Q: What does PET-OMat-S (machine-learned potential) give for a neutral Au-on-Ni antisite in Mg4NiAu2 (R-3m) (28-atom cell, from the pure elements)?
A: The ΔEf is -0.81 eV.

Task: estimate the optB88-vdW result for W (Pm-3n) (remark: doubtful).
Answer: density of states within about 0.4 eV of the Fermi energy 0.408 states/eV per atom

Q: What does r2SCAN give for a neutral missing La atom (VLa) in BaLa₂FeS₅ (I4/mcm, No. 140) (pure-element reservoirs, 36-atom supercell)?
A: The ΔEf is 5.55 eV.

Q: What does BEEF-vdW give for a neutral missing Ta atom (Va_Ta) in TaNb₄VN₆ (R3, No. 146) (calculated in a cell of 48 atoms)?
A: The density of states within about 0.4 eV of the Fermi energy is 0.306 states/eV per atom.

Task: estimate the r2SCAN result for a (010)-oriented Ru₅Pt₂ surface (Immm, No. 71) (3.8 Å thick).
Answer: surface formation energy 2.85 J/m^2

Task: estimate the rev-vdW-DF2 result for vanadium replacing Zr in ZrPt₂Se₆ (P3̄m1, No. 164) (substituted fraction x = 1/4).
Answer: ΔE_sub 2.42 eV

Q: What does HSE06 give for a neutral missing Hf atom (VHf) in HfCoAl₅ (P4/mmm, No. 123) (calculated in a cell of 28 atoms)?
A: The density of states within about 0.4 eV of the Fermi energy is 0.256 states/eV per atom.

Experiment gives bulk Zr3Sn (A15, Pm-3n) a band gap of 0 eV (a metal, no gap).
Task: estimate the HSE06 result for a (111)-oriented Zr₃Sn surface (Pm3̄m, No. 221) (12.7 Å thick).
Answer: calculated band gap 0.00 eV

Q: What does PBEsol+D3 give for a (100)-oriented Cd₂Hg₃Te₅ surface (Imm2, No. 44) (9.2 Å thick)?
A: The E_vac − E_VBM is 5.07 eV.

Q: What does PBEsol give for a (110)-oriented La₅PtZn₄ surface (P4/mmm, No. 123) (10.5 Å thick)?
A: The density of states within about 0.2 eV of the Fermi energy is 0.858 states/eV per atom.

Q: What does PET-OMat-S (machine-learned potential) give for a (100)-oriented CdHg₄Se₄Te surface (I4̄m2, No. 119) (6.6 Å thick)?
A: The surface formation energy is 0.16 J/m^2.

Q: What does r2SCAN give for Zn₂Ag₃ (C2/m, No. 12)?
A: The density of states within about 0.4 eV of the Fermi energy is 0.242 states/eV per atom.